Computed values

When gaseous iPr-amd (name: the neutral radical of the N,N'-diisopropylacetamidinato ligand) is calculated with G0W0@ωB97X-D3(BJ)//ωB97X-D3(BJ) (remark: not checked against measurements), the BE of occupied level 1 (levels counted from the highest, degeneracies grouped) is 9.1 eV, the BE of occupied level 2 (levels counted from the highest, degeneracies grouped) is 9.4 eV, the BE of occupied level 3 (levels counted from the highest, degeneracies grouped) is 9.7 eV, the BE of occupied level 4 (levels counted from the highest, degeneracies grouped) is 10.1 eV, the BE of occupied level 5 (levels counted from the highest, degeneracies grouped) is 10.6 eV and the BE of occupied level 6 (levels counted from the highest, degeneracies grouped) is 11.3 eV.
We ran G0W0@ωB97X-D3(BJ)//ωB97X-D3(BJ) on gaseous ScH (name: scandium monohydride) (remark: not checked against measurements; a ground state's spin is unsure; spin-contaminated) and found that its BE of occupied level 1 (levels counted from the highest, degeneracies grouped) is 6.2 eV, its BE of occupied level 2 (levels counted from the highest, degeneracies grouped) is 9.9 eV and its BE of occupied level 3 (levels counted from the highest, degeneracies grouped) is 38.8 eV.
We ran G0W0@ωB97X-D3(BJ)//ωB97X-D3(BJ) on gaseous SeH(NH2) (name: amidohydridoselenium) and found that its BE of occupied level 1 (levels counted from the highest, degeneracies grouped) is 9.3 eV, its BE of occupied level 2 (levels counted from the highest, degeneracies grouped) is 10.6 eV, its BE of occupied level 3 (levels counted from the highest, degeneracies grouped) is 12.6 eV, its BE of occupied level 4 (levels counted from the highest, degeneracies grouped) is 15.3 eV and its BE of occupied level 5 (levels counted from the highest, degeneracies grouped) is 17.2 eV.
When gaseous VCp2 (name: bis(cyclopentadienyl)vanadium) is calculated with G0W0@ωB97X-D3(BJ)//ωB97X-D3(BJ) (remark: not checked against measurements), the BE of occupied level 1 (levels counted from the highest, degeneracies grouped) is 6.7 eV, the BE of occupied level 2 (levels counted from the highest, degeneracies grouped) is 7.1 eV, the BE of occupied level 3 (levels counted from the highest, degeneracies grouped) is 8.6 eV, the BE of occupied level 4 (levels counted from the highest, degeneracies grouped) is 8.8 eV, the BE of occupied level 5 (levels counted from the highest, degeneracies grouped) is 8.9 eV and the BE of occupied level 6 (levels counted from the highest, degeneracies grouped) is 9.2 eV.
We ran G0W0@ωB97X-D3(BJ)//ωB97X-D3(BJ) on gaseous Te(OH)(OEt) (name: ethoxo(hydroxo)tellurium) and found that its BE of occupied level 1 (levels counted from the highest, degeneracies grouped) is 8.2 eV.
When gaseous BiOCl (name: chlorooxobismuth) is calculated with G0W0@ωB97X-D3(BJ)//ωB97X-D3(BJ), the BE of occupied level 1 (levels counted from the highest, degeneracies grouped) is 10.2 eV.
We ran G0W0@ωB97X-D3(BJ)//ωB97X-D3(BJ) on gaseous Ta(NEt)Br3 (name: tribromo(ethylimido)tantalum) (remark: not checked against measurements) and found that its BE of occupied level 1 (levels counted from the highest, degeneracies grouped) is 9.9 eV, its BE of occupied level 2 (levels counted from the highest, degeneracies grouped) is 10.7 eV, its BE of occupied level 3 (levels counted from the highest, degeneracies grouped) is 11.3 eV, its BE of occupied level 4 (levels counted from the highest, degeneracies grouped) is 11.4 eV, its BE of occupied level 5 (levels counted from the highest, degeneracies grouped) is 11.9 eV and its BE of occupied level 6 (levels counted from the highest, degeneracies grouped) is 12.4 eV.
When gaseous Ti(NCO)(OMe)3 (name: (isocyanato)trimethoxotitanium) is calculated with G0W0@ωB97X-D3(BJ)//ωB97X-D3(BJ) (remark: not checked against measurements), the BE of occupied level 1 (levels counted from the highest, degeneracies grouped) is 10.2 eV, the BE of occupied level 2 (levels counted from the highest, degeneracies grouped) is 10.9 eV, the BE of occupied level 3 (levels counted from the highest, degeneracies grouped) is 11.3 eV, the BE of occupied level 4 (levels counted from the highest, degeneracies grouped) is 11.8 eV, the BE of occupied level 5 (levels counted from the highest, degeneracies grouped) is 15.0 eV and the BE of occupied level 6 (levels counted from the highest, degeneracies grouped) is 15.4 eV.
When gaseous PMe2(tBu) (name: (tert-butyl)dimethylphosphine) is calculated with G0W0@ωB97X-D3(BJ)//ωB97X-D3(BJ), the BE of occupied level 1 (levels counted from the highest, degeneracies grouped) is 8.4 eV, the BE of occupied level 2 (levels counted from the highest, degeneracies grouped) is 10.5 eV, the BE of occupied level 3 (levels counted from the highest, degeneracies grouped) is 11.3 eV, the BE of occupied level 4 (levels counted from the highest, degeneracies grouped) is 12.0 eV, the BE of occupied level 5 (levels counted from the highest, degeneracies grouped) is 13.1 eV and the BE of occupied level 6 (levels counted from the highest, degeneracies grouped) is 13.5 eV.
When gaseous Zr(allyl)Cl3 (name: (allyl)trichlorozirconium) is calculated with G0W0@ωB97X-D3(BJ)//ωB97X-D3(BJ) (remark: not checked against measurements), the BE of occupied level 1 (levels counted from the highest, degeneracies grouped) is 9.2 eV, the BE of occupied level 2 (levels counted from the highest, degeneracies grouped) is 11.3 eV, the BE of occupied level 3 (levels counted from the highest, degeneracies grouped) is 11.7 eV, the BE of occupied level 4 (levels counted from the highest, degeneracies grouped) is 12.2 eV, the BE of occupied level 5 (levels counted from the highest, degeneracies grouped) is 12.4 eV and the BE of occupied level 6 (levels counted from the highest, degeneracies grouped) is 12.8 eV.
We ran G0W0@ωB97X-D3(BJ)//ωB97X-D3(BJ) on gaseous SnF(NH2) (name: amidofluorotin) and found that its BE of occupied level 1 (levels counted from the highest, degeneracies grouped) is 10.0 eV.
We ran G0W0@ωB97X-D3(BJ)//ωB97X-D3(BJ) on gaseous TiI (name: titanium monoiodide) (remark: not checked against measurements) and found that its BE of occupied level 1 (levels counted from the highest, degeneracies grouped) is 7.0 eV, its BE of occupied level 2 (levels counted from the highest, degeneracies grouped) is 7.9 eV, its BE of occupied level 3 (levels counted from the highest, degeneracies grouped) is 9.2 eV, its BE of occupied level 4 (levels counted from the highest, degeneracies grouped) is 9.4 eV, its BE of occupied level 5 (levels counted from the highest, degeneracies grouped) is 10.1 eV and its BE of occupied level 6 (levels counted from the highest, degeneracies grouped) is 19.7 eV.
When gaseous acac (name: the neutral radical of the acetylacetonato ligand) is calculated with G0W0@ωB97X-D3(BJ)//ωB97X-D3(BJ) (remark: not checked against measurements), the BE of occupied level 1 (levels counted from the highest, degeneracies grouped) is 10.0 eV, the BE of occupied level 2 (levels counted from the highest, degeneracies grouped) is 10.2 eV, the BE of occupied level 3 (levels counted from the highest, degeneracies grouped) is 10.2 eV, the BE of occupied level 4 (levels counted from the highest, degeneracies grouped) is 10.6 eV, the BE of occupied level 5 (levels counted from the highest, degeneracies grouped) is 10.8 eV and the BE of occupied level 6 (levels counted from the highest, degeneracies grouped) is 12.8 eV.
We ran G0W0@ωB97X-D3(BJ)//ωB97X-D3(BJ) on gaseous CrCl4 (name: chromium tetrachloride) (remark: not checked against measurements) and found that its BE of occupied level 1 (levels counted from the highest, degeneracies grouped) is 10.9 eV, its BE of occupied level 2 (levels counted from the highest, degeneracies grouped) is 11.9 eV, its BE of occupied level 3 (levels counted from the highest, degeneracies grouped) is 13.2 eV, its BE of occupied level 4 (levels counted from the highest, degeneracies grouped) is 13.3 eV, its BE of occupied level 5 (levels counted from the highest, degeneracies grouped) is 13.8 eV and its BE of occupied level 6 (levels counted from the highest, degeneracies grouped) is 14.0 eV.
We ran G0W0@ωB97X-D3(BJ)//ωB97X-D3(BJ) on gaseous Rh(MeCp)(C4H6) (name: (butadiene)(methylcyclopentadienyl)rhodium) (remark: not checked against measurements) and found that its BE of occupied level 1 (levels counted from the highest, degeneracies grouped) is 7.2 eV, its BE of occupied level 2 (levels counted from the highest, degeneracies grouped) is 8.1 eV, its BE of occupied level 3 (levels counted from the highest, degeneracies grouped) is 8.2 eV, its BE of occupied level 4 (levels counted from the highest, degeneracies grouped) is 8.7 eV, its BE of occupied level 5 (levels counted from the highest, degeneracies grouped) is 10.0 eV and its BE of occupied level 6 (levels counted from the highest, degeneracies grouped) is 10.3 eV.
When gaseous TaCl2(OMe) (name: dichloro(methoxo)tantalum) is calculated with G0W0@ωB97X-D3(BJ)//ωB97X-D3(BJ) (remark: not checked against measurements; spin-contaminated), the BE of occupied level 1 (levels counted from the highest, degeneracies grouped) is 6.8 eV, the BE of occupied level 2 (levels counted from the highest, degeneracies grouped) is 11.9 eV, the BE of occupied level 3 (levels counted from the highest, degeneracies grouped) is 12.1 eV, the BE of occupied level 4 (levels counted from the highest, degeneracies grouped) is 12.3 eV, the BE of occupied level 5 (levels counted from the highest, degeneracies grouped) is 12.4 eV and the BE of occupied level 6 (levels counted from the highest, degeneracies grouped) is 12.5 eV.
We ran G0W0@ωB97X-D3(BJ)//ωB97X-D3(BJ) on gaseous SiCpMe3 (name: (cyclopentadienyl)trimethylsilane) and found that its BE of occupied level 1 (levels counted from the highest, degeneracies grouped) is 8.3 eV, its BE of occupied level 2 (levels counted from the highest, degeneracies grouped) is 9.6 eV, its BE of occupied level 3 (levels counted from the highest, degeneracies grouped) is 10.9 eV, its BE of occupied level 4 (levels counted from the highest, degeneracies grouped) is 11.9 eV, its BE of occupied level 5 (levels counted from the highest, degeneracies grouped) is 12.7 eV and its BE of occupied level 6 (levels counted from the highest, degeneracies grouped) is 13.4 eV.
When gaseous GaF(NH2) (name: amidofluorogallium) is calculated with G0W0@ωB97X-D3(BJ)//ωB97X-D3(BJ) (remark: not checked against measurements), the BE of occupied level 1 (levels counted from the highest, degeneracies grouped) is 9.1 eV, the BE of occupied level 2 (levels counted from the highest, degeneracies grouped) is 10.3 eV, the BE of occupied level 3 (levels counted from the highest, degeneracies grouped) is 10.6 eV, the BE of occupied level 4 (levels counted from the highest, degeneracies grouped) is 13.6 eV, the BE of occupied level 5 (levels counted from the highest, degeneracies grouped) is 13.8 eV and the BE of occupied level 6 (levels counted from the highest, degeneracies grouped) is 13.8 eV.
When gaseous ScMe2(OH) (name: hydroxodimethylscandium) is calculated with G0W0@ωB97X-D3(BJ)//ωB97X-D3(BJ) (remark: not checked against measurements), the BE of occupied level 1 (levels counted from the highest, degeneracies grouped) is 8.9 eV, the BE of occupied level 2 (levels counted from the highest, degeneracies grouped) is 9.6 eV, the BE of occupied level 3 (levels counted from the highest, degeneracies grouped) is 11.7 eV, the BE of occupied level 4 (levels counted from the highest, degeneracies grouped) is 13.2 eV, the BE of occupied level 5 (levels counted from the highest, degeneracies grouped) is 16.4 eV and the BE of occupied level 6 (levels counted from the highest, degeneracies grouped) is 21.0 eV.
We ran G0W0@ωB97X-D3(BJ)//ωB97X-D3(BJ) on gaseous n-C3F7OCH3 (name: heptafluoropropyl methyl ether) and found that its BE of occupied level 1 (levels counted from the highest, degeneracies grouped) is 12.6 eV, its BE of occupied level 2 (levels counted from the highest, degeneracies grouped) is 13.3 eV, its BE of occupied level 3 (levels counted from the highest, degeneracies grouped) is 13.9 eV, its BE of occupied level 4 (levels counted from the highest, degeneracies grouped) is 15.1 eV, its BE of occupied level 5 (levels counted from the highest, degeneracies grouped) is 15.7 eV and its BE of occupied level 6 (levels counted from the highest, degeneracies grouped) is 16.0 eV.
When gaseous TiF (name: titanium monofluoride) is calculated with G0W0@ωB97X-D3(BJ)//ωB97X-D3(BJ) (remark: not checked against measurements), the BE of occupied level 1 (levels counted from the highest, degeneracies grouped) is 7.0 eV, the BE of occupied level 2 (levels counted from the highest, degeneracies grouped) is 7.8 eV, the BE of occupied level 3 (levels counted from the highest, degeneracies grouped) is 13.6 eV, the BE of occupied level 4 (levels counted from the highest, degeneracies grouped) is 14.1 eV and the BE of occupied level 5 (levels counted from the highest, degeneracies grouped) is 34.2 eV.
We ran G0W0@ωB97X-D3(BJ)//ωB97X-D3(BJ) on gaseous Ir(MeCp)(CO)2 (name: dicarbonyl(methylcyclopentadienyl)iridium) (remark: not checked against measurements) and found that its BE of occupied level 1 (levels counted from the highest, degeneracies grouped) is 7.5 eV, its BE of occupied level 2 (levels counted from the highest, degeneracies grouped) is 8.3 eV, its BE of occupied level 3 (levels counted from the highest, degeneracies grouped) is 9.3 eV, its BE of occupied level 4 (levels counted from the highest, degeneracies grouped) is 9.8 eV, its BE of occupied level 5 (levels counted from the highest, degeneracies grouped) is 10.1 eV and its BE of occupied level 6 (levels counted from the highest, degeneracies grouped) is 10.8 eV.
We ran G0W0@ωB97X-D3(BJ)//ωB97X-D3(BJ) on gaseous IrCl2 (name: iridium dichloride) (remark: not checked against measurements) and found that its BE of occupied level 1 (levels counted from the highest, degeneracies grouped) is 9.9 eV, its BE of occupied level 2 (levels counted from the highest, degeneracies grouped) is 10.7 eV, its BE of occupied level 3 (levels counted from the highest, degeneracies grouped) is 10.8 eV, its BE of occupied level 4 (levels counted from the highest, degeneracies grouped) is 11.1 eV, its BE of occupied level 5 (levels counted from the highest, degeneracies grouped) is 12.0 eV and its BE of occupied level 6 (levels counted from the highest, degeneracies grouped) is 12.1 eV.
We ran G0W0@ωB97X-D3(BJ)//ωB97X-D3(BJ) on gaseous SbH(tBu)2 (name: bis(tert-butyl)hydridoantimony) and found that its BE of occupied level 1 (levels counted from the highest, degeneracies grouped) is 8.2 eV.